Computed values

Formula, Symmetry, Method, Remark, Result
CaCo2F6, P-31m, r²SCAN+U, -, electron occupation of the 3d subshell per cobalt atom 7.1; mean energy of the filled cobalt 3d states measured from the valence band edge -2.17 eV; electron occupation of the 2p subshell per fluorine atom 5.8; mean energy of the filled fluorine 2p states measured from the valence band edge -3.98 eV
La3Pt2Al9, Immm, r2SCAN, -, absorptive part of the interband relative permittivity at 3 eV 14; absorptive part of the interband relative permittivity at 5 eV 9.6
RhSnAs, P21/c, r2SCAN, -, real dielectric function ε_1(633 nm) 7.3; imaginary part of the dielectric constant at a wavelength of 633 nm 16
C12H8N4S, C2/c, r²SCAN+rVV10, -, volume per atom 9.9 Å3/atom
CuMg30CrO32, P4/mmm, r²SCAN+U, -, ΔE_f -2.94 eV/atom
Pr2US5, Pnma, r2SCAN, -, volume per atom 23.2 Å3/atom
Na3PaPu3Te8, R-3m, r²SCAN+rVV10, -, electric field gradient V_zz at Na -0.044 ×10²¹ V/m²; asymmetry parameter of the electric field gradient at Na 0.12; magnitude of C_Q(Na) 0.112 MHz; highest NQR transition frequency for Na 0.056 MHz
NbZn3Ga3, R-3m, r2SCAN, -, L* (CIELAB colour) 71; a* coordinate in CIELAB color space -3; colour coordinate b* -5; C* 6
NiSeO2, P1, r²SCAN+U, -, elastic tensor component C24 -6.0 GPa; elastic tensor component C25 2.0 GPa; elastic tensor component C26 -17.0 GPa; elastic tensor component C34 7.7 GPa; elastic tensor component C35 -2.4 GPa; elastic tensor component C36 -1.7 GPa
Sb4S3, R-3m, r²SCAN+rVV10, "metallic, and in good metals electrons carry most of the heat", "K/G 1.82; longitudinal speed of sound 3.40 km/s; shear-wave speed c_s 1.92 km/s; mean sound speed 2.13 km/s; Debye temperature (Θ_D) 213 K; κ_L,min 0.45 W m-1 K-1"
CaVP2O7, P-1, r²SCAN+U shifted to the HSE06 gap, -, "direct absorption onset at α = 1 μm⁻¹ 4.70 eV; calculated excess of the optical onset over the energy gap 0.47 eV; direct absorption onset at α = 10 μm⁻¹ 8.16 eV; direct-transition absorption coefficient α(589 nm) 0.00 per μm; ideal solar cell efficiency η (thickness L = 0.5 μm, direct absorption) 0.0 %"
Y2SbO2, I4/mmm, r2SCAN, -, absorptive part of the interband relative permittivity at 0.5 eV 0.94; absorptive part of the interband relative permittivity at 0.75 eV 0.26; absorptive part of the interband relative permittivity at 1 eV 0.10; absorptive part of the interband relative permittivity at 1.25 eV 0.05; absorptive part of the interband relative permittivity at 1.5 eV 0.06; absorptive part of the interband relative permittivity at 2 eV 0.07